Q: What does r2SCAN+rVV10//rev-vdW-DF2 give for F loss from TiF4* to form TiF3* and F* on the Si-terminated (111) facet of C54-type TiSi2 already bearing 17.6 Ti adatoms per nm² (surface cell area 1.36 nm²) (remark: the same calculation in rev-vdW-DF2 missed its lab check on clean surfaces' barriers; the saddle has no imaginary mode on a rigid slab; it binds differently on the clean surface)?
A: The energy of the transition state less that on the clean surface, both relative to the gas is -4.70 eV.

Q: What does rev-vdW-DF2 give for an ordered monolayer of the thiol C4H10S (R-SH → RS* + H*, R = butyl, H* on a surface anion) on clean Cu2O(111) surface (remark: this kind of calculation missed its lab check; a non-stoichiometric surface may be more stable; at one density or more, the molecules pull a cation off the surface, and may etch it; at one density or more, includes a rearrangement of the surface)?
A: The packing density with the lowest energy per molecule (out of 3.23 and 4.84) is 3.23 molecules/nm².

Q: What does transition-state theory on rev-vdW-DF2//r2SCAN+rVV10 give for tetrakis(tert-butoxo)hafnium adsorbed on a full inhibitor layer of pyridine (bound by pyridine → pyridine*; 2.5 per nm²) on clean Ru(0001) surface (1.57 nm² supercell, gas pressure 10 Pa) (remark: not checked against measurements; with estimated vibrations)?
A: The log10 of the equilibrium fractional coverage by the intact molecule, ignoring reactions (250 °C) is -8.5.

Q: What does LAK on r2SCAN geometries give for a Ga atom (bonded to 4 O; 3.54 Å from the defect) at an O vacancy holding one H (charge -1; as H on metal; the missing O was bonded to 1 In, 1 Ga and 2 Zn; nearest metals Zn at 1.8 Å, In at 2.0 Å, Ga at 2.2 Å, Zn at 2.3 Å and In at 3.4 Å) in amorphous InGaZnO4 (cooled at 270 K/ps) (remark: such values missed their lab check; a learned potential made the glass; it may ionize in a larger cell; metals trap two of the electrons, and in HSE06 such forms are almost never as stable as charge +1; includes a lasting rearrangement of the glass)?
A: The quadrupole coupling C_Q of ⁷¹Ga is -23.0 MHz.

Q: What does GGA-PBEsol give for Sn-doped rutile TiO2 (1 Sn replacing Ti in 16 formula units) (stress-free, space group Cm, the ideal rutile cell's axes a ≤ b) (remark: not checked against measurements; functionals disagree on whether it's polar; undoped rutile TiO2 comes out much too soft; includes local shifts around the defects)?
A: The mean polar displacement of Ti along a is 0.010 Å, the mean polar displacement of Ti along b is 0.023 Å and the mean polar displacement of Ti along c is 0.000 Å.

Task: estimate the rev-vdW-DF2 result for MoO(OH)I2* + H* -> MoOI2* + H2O* on Mo (110) (remark: this method missed its lab check; only an estimate, as no saddle converged; further bonds break past the saddle).
Answer: activation barrier from the separately adsorbed reactants 1.35 eV

Q: What does r2SCAN+rVV10//rev-vdW-DF2 give for CH3C(CH2)NH2 adsorbed on the Al/Ni-terminated NiAl(110) surface (remark: the same calculation in rev-vdW-DF2 missed its lab check on binding energies)?
A: The harmonic free energy of adsorption at 10 Pa (200 °C) is 0.27 eV, the harmonic free energy of adsorption at 10 Pa (300 °C) is 0.52 eV and the harmonic free energy of adsorption at 10 Pa (400 °C) is 0.77 eV.

Q: What does ωB97M-V/SMD//B3LYP-D4 give for the breaking of the Zr-O bond in a cluster model of ZrO2, Zr(OH)3-OZr(OH)3, on reaction with HF in the aqueous phase (+3 explicit H₂O, c(etchant) = 1 mol/L, metal first coordinates the entering group, alternative to the most favorable path found) (remark: this method missed its lab check; the metal has fewer neighbors than in many solids, so may react far more easily than its film; the metal may hold too few waters; ωB97M-V's barriers on metals are below measured ones; forms with a further bridge, which can be much lower, were left out)?
A: The Gibbs energy barrier at 25 °C (largest rise from the reactants or any minimum reached first) is 55.1 kJ/mol.

Task: estimate the LAK + Boltzmann transport with a constant mean free path result for antiperovskite La3AlN (Pm-3m) (cell and coordinates from the r²SCAN meta-GGA) (remark: not checked against measurements; without dispersion, so weakly bound layers or chains may lie too far apart).
Answer: transverse orbital magnetoresistance Δρ/ρ (averaged over three axes, with field times mean free path at 100 T nm) 1.0 %, transverse orbital magnetoresistance Δρ/ρ (averaged over three axes, with field times mean free path at 1000 T nm) 18 %, longitudinal orbital magnetoresistance Δρ/ρ (averaged over three axes, with field times mean free path at 100 T nm) 0.30 % and longitudinal orbital magnetoresistance Δρ/ρ (averaged over three axes, with field times mean free path at 1000 T nm) 3.1 %

Task: estimate the r2SCAN+rVV10 result for a free-standing (-111) film of 6 cation layers cut from monoclinic (P21/c) ZrO2 (bare) (remark: not checked against measurements; the k-mesh can miss a band edge).
Answer: electron affinity (from the bulk band edge, mean of both faces) 3.02 eV

Task: estimate the HISS result for a phosphorus vacancy (V_P) in indium monophosphide (M_tot = 1 μ_B at q = 0, M_tot = 0 μ_B at q = -1) (remark: one charge is never the lowest (negative U); such values missed their lab check).
Answer: vertical photoionization energy (electron release from charge -1) 1.00 eV, vertical emission energy if radiative (hole capture at charge -1) 0.73 eV and vertical photoionization energy (hole release from charge 0) 1.71 eV

Q: What does r²SCAN give for an O atom (bonded to 1 In and 3 Ga; 3.99 Å from the defect) at an O vacancy holding one H (charge +1; as H on metal; the missing O was bonded to 3 Ga; nearest metals Ga at 1.8 Å, Ga at 1.8 Å, Ga at 2.2 Å, Ga at 3.5 Å and Ga at 3.9 Å) in amorphous In-Ga-O with In:Ga = 1:5 (remark: such values missed their lab check; a learned potential made the glass)?
A: The quadrupole coupling C_Q of ¹⁷O is -4.07 MHz and the field-gradient asymmetry η is 0.47.